DFT-LDA predicts that Fe2PtPdNi4 in P4/mmm has an average volume per atom of 11.5 A^3/atom. OFR2 gives Sc$_{3}$InO in Pm-3m an average volume per atom of 17.2 A^3/atom.